Computed values

We ran GGA-PBEsol on the (001) surface of Pd8Au3 (C2/m) (9.7 Å film) and found that its γ_surf is 1.81 J/m^2. We ran HSE06 on Zr3Ir2NiZn2Ga (Cm) and found that its DOS near E_F (about ±0.4 eV) is 0.515 states/eV per atom. When the (101) Zr4AuGe surface (P4/mcc) (4.2 Å slab) is calculated with r²SCAN, the vacuum work function is 3.75 eV. When PoSbBr (P3m1) is calculated with HISS+SOC, the calculated bandgap is 0.24 eV. When Nb5Pd2 (I4/mmm) is calculated with r²SCAN, the DOS near E_F (about ±0.2 eV) is 0.862 states/eV per atom. We ran MN15-L on Pb incorporated on the Pd sublattice (next to 10 Pd and 4 Te) in Pd13Te3 (Fd-3m) (1 in every 26 substituted) and found that its DOS near E_F (about ±0.4 eV) is 0.536 states/eV per atom. When a neutral native Pt interstitial in Ca3Pt2Ge3 (P2_1/m) (calculated in a cell of 32 atoms) is calculated with GGA-PBEsol, the DOS near E_F (about ±0.4 eV) is 0.482 states/eV per atom. We ran AM05 on the (0001) molybdenum digermanide surface (P6_222) (9.0 Å slab) and found that its vacuum work function is 4.15 eV.